First-principles data

Within derived from HSE06, and from the study of self-trapping (r²SCAN, with the carrier's self-interaction removed), with any spin-orbit correction, Zn3GaOF7 (space group Imm2, orthorhombic) is found to have a calculated band gap, with any spin-orbit shift, less the depth of the self-trapped hole's level of 1.84 eV.